Calculated properties

Task: estimate the transition-state theory with Eckart tunneling on CCSD(T)//ωB97X-D3(BJ) result for the gas-phase protolysis Nb(CH3O)Cl4 + CH3OH → Nb(CH3O)2Cl3 + HCl (remark: the same calculation in ωB97M-V missed its lab check on rates; overstated, as the saddle lies below the reactants; its basis overbinds saddles with such heavy atoms, so the barrier is probably too low).
Answer: log₁₀ of the rate coefficient in cm³ molecule⁻¹ s⁻¹ at 100 °C in the high-pressure limit -13.8, log₁₀ of the rate coefficient in cm³ molecule⁻¹ s⁻¹ at 200 °C in the high-pressure limit -14.0, log₁₀ of the rate coefficient in cm³ molecule⁻¹ s⁻¹ at 300 °C in the high-pressure limit -14.1 and log₁₀ of the rate coefficient in cm³ molecule⁻¹ s⁻¹ at 400 °C in the high-pressure limit -14.1

Q: What does RPBE + transition-state theory with r2SCAN vibrations give for WSi2 (tungsten silicide) (space group I4/mmm) (ideal stoichiometry) (remark: the same calculation in r2SCAN missed its lab check on diffusion in compounds; may not be converged with the cell's size; a lower path may exist)?
A: The Ea(Si, ⊥ c, 300 °C) for net transport, non-tracer is 2.34 eV, the log10 of the mass-transport (not tracer) diffusion coefficient of Si in cm²/s at 100 °C in the basal plane is -32.7, the log10 of the mass-transport (not tracer) diffusion coefficient of Si in cm²/s at 300 °C in the basal plane is -21.7 and the log10 of the mass-transport (not tracer) diffusion coefficient of Si in cm²/s at 400 °C in the basal plane is -18.6.

Task: estimate the HSE result for Na on Al's site in wurtzite AlN (space group P63mc) (net spin 1 μB at charge -1 and 0 μB at charge -2).
Answer: generalized coordinate change ΔQ, charge states -1/-2 1.15 amu^½ Å and max. atomic displacement, -1/-2 0.12 Å

Task: estimate the RPBE ΔSCF on r2SCAN+rVV10 geometries result for a C atom (bonded to O and Mo, and to Ti of the surface) of intact adsorbed Mo(CO)6 on bare C54-TiSi2(001) (coverage 0.64 per nm²) (remark: not checked against measurements; the thin slab distorts; the surface is metastable, as it has a lower form; at best metastable, as a reacted form is lower).
Answer: C 1s core-level shift (work function of the adsorbate-free surface added) with respect to C bound to O and Mo in gaseous molybdenum hexacarbonyl -3.95 eV

Task: estimate the PBEsol on r2SCAN geometries result for vacancy-mediated migration of Ru in Ni2Al3 intermetallic (space group P-3m1) (Al-site species + V_Al pair, chemical-potential range cut off by elemental precipitation or spontaneous vacancies, stability against other compounds not imposed) (remark: the same calculation in r2SCAN missed its lab check; diffusion in real samples may be far faster).
Answer: Q with thermal equilibrium vacancies (Ni-rich limit) 3.10 eV and Q with thermal equilibrium vacancies (Al-rich limit) 4.14 eV

Q: What does r2SCAN on r2SCAN+rVV10 geometries give for a surface Zn atom (bonded to 5 O; 1.2 Å below the adsorbate-free surface's top heavy atom; one of 2 alike) beside intact adsorbed iPrOH on hydroxylated (0001) surface of wurtzite ZnO with 5.6 bridging OH groups per nm² (coverage = 0.92/nm2) (remark: the slab has an unscreened polarization field; at best metastable, as a reacted form is lower; a bond of the surface opens)?
A: The ground-state Bader charge of Zn is 1.33 e, the Bader charge on core-ionised Zn, counting the hole's positive charge is 1.91 e and the range of initial-state Zn 2p3/2 core-level shifts among like atoms (max − min) is 0.09 eV.

Q: What does r²SCAN give for an O atom (bonded to 3 Ga; 2.38 Å from the defect) at an O vacancy (charge +2; the missing O was bonded to 3 Ga; nearest metals Ga at 1.9 Å, Ga at 2.6 Å, Ga at 2.8 Å, Ga at 3.0 Å and Ga at 3.0 Å) in amorphous Ga-Zn oxide (Ga:Zn = 5:1) (remark: such values missed their lab check; a learned potential made the glass; includes a lasting rearrangement of the glass)?
A: The electric quadrupole coupling constant C_Q of the O-17 nucleus is 6.64 MHz and the electric field gradient asymmetry parameter is 0.21.

Task: estimate the HSE result for the complex formed by a Sn dopant on a Si site and a Ga dopant on a Si site in alpha-quartz O2Si (space group P3221) (charge 0, spin 1/2, about C1 symmetry, nucleus: Ga with 4 O at 1.75 to 1.98 Å, part of the defect, 1.98 Å from the atom with the most spin).
Answer: e²qQ/h for ⁶⁹Ga 66.0 MHz, asymmetry parameter η 0.20, spin-up minus spin-down electron count in the atom's Voronoi cell -0.009 electrons, s contribution to the site's PAW-sphere spin magnetisation -0.003 electrons, l = 1 component of the spin population in the atom's PAW sphere -0.009 electrons and d-orbital spin population in the atom's PAW sphere -0.001 electrons

Q: What does RPBE//rev-vdW-DF2 give for Si2H6(ads) → 2 SiH3(ads) on Ru(0001) with 5.9 preadsorbed Cl atoms per nm² (slab area 1.02 × 10⁻¹⁴ cm² per cell) (remark: an adsorbate has partly split; it may split as it lands; the barrier may be too low, as DFT didn't follow the whole path)?
A: The transition-state energy relative to the adsorbed reactant is 0.51 eV.

Q: What does transition-state theory on r2SCAN+rVV10 give for the etch step CH2F2(g) → CH2F (on 1 Ni and 1 O) + F (on 1 Ni) (CH2F2 breaking its C-F bond) on NiO (100) surface, no adsorbates (periodic surface cell, 1.38 nm² in area) (remark: not checked against measurements; a lower path may exist; no Hubbard U)?
A: The lg(r/s⁻¹) per free surface site at 25 °C, starting from the gas at a pressure of 1 Torr is -27.0, the lg(r/s⁻¹) per free surface site at 250 °C, starting from the gas at a pressure of 1 Torr is -14.6, the lg(r/s⁻¹) per free surface site at 600 °C, starting from the gas at a pressure of 1 Torr is -7.7, the log10 of the rate constant (s⁻¹) from the adsorbed state at 25 °C is -23.7, the log10 of the rate constant (s⁻¹) from the adsorbed state at 250 °C is -8.0 and the log10 of the rate constant (s⁻¹) from the adsorbed state at 600 °C is 0.4.

Task: estimate the r2SCAN on HSE06 geometries result for the complex formed by a C dopant on an O site and a C dopant on an O site in α-Al2O3 (space group R-3c) (charge -1, spin 1/2, about C1 symmetry, nucleus: C with 1 C at 1.59 Å and 3 Al at 1.94 to 1.99 Å, part of the defect and with the most spin) (remark: in a test radical the isotropic part was over 25% off the all-electron value).
Answer: isotropic ¹³C hyperfine coupling constant 92.4 MHz and axial component b of the carbon-13 hyperfine tensor (A∥ = a + 2b) 51.9 MHz

Task: estimate the PBE0-D3(BJ)//ωB97X-D3(BJ) result for the gas-phase dissociative electron attachment e⁻ + Zr(GeH3)(NMe2)3 → Zr(NMe2)3 + GeH3⁻ (remark: not checked against measurements).
Answer: reaction threshold energy from thermochemistry at 0 K 1.31 eV

Q: What does transition-state theory on r2SCAN+rVV10 with PBEsol's prefactor give for one Al adatom on Al(111) with substitutional Cr at x = 0.25 in the first atomic layer (remark: not checked against measurements; the added element's arrangement is assumed; the prefactor is assumed, and may be tenfold off)?
A: The Γex per path for adatom exchange with a surface atom at 25 °C is 3.5 s⁻¹, the Γex per path for adatom exchange with a surface atom at 100 °C is 690 s⁻¹, the Γex per path for adatom exchange with a surface atom at 250 °C is 280000 s⁻¹ and the Γex per path for adatom exchange with a surface atom at 400 °C is 7.9e+06 s⁻¹.

Task: estimate the PBEsol ΔSCF on r2SCAN+rVV10 geometries result for a C atom (bonded to 3 H and Al; C-Al 1.95 Å) of intact adsorbed AlMe2Cl on bare (110) face of GaAs (coverage = 0.74/nm2) (remark: its lab check passed, but had no case like this).
Answer: EB(C 1s) (adsorbate-free surface E_vac = 0, calibrated to one experimental line) 288.28 eV

Q: What does HSE give for Zn_Hf point defect close to the interface of amorphous HfO2 on amorphous InGa3Zn2O8 (a-HfO2 side, 1.3 Å from interface 2, site with 6 O nearest neighbors) (remark: one site in one model; a broken-symmetry spin state; this method missed its lab check)?
A: The isotropic HFCC (17O) of the atom with the largest spin population, charge state +1 is -74.2 MHz.

Q: What does rev-vdW-DF2 give for the band of the umbrella of CH3 bonded to N (mixed with the antisymmetric deformation of CH3 bonded to Si; 2 modes per cell) at the reacting site after the step SiMe3(NMe2) → SiMe3* + NMe2* on InAs(110) (bare) (computational cell 1.6 nm² in area) (remark: the product may have lower forms)?
A: The ω_harm (intensity-weighted mean) is 1387 1/cm.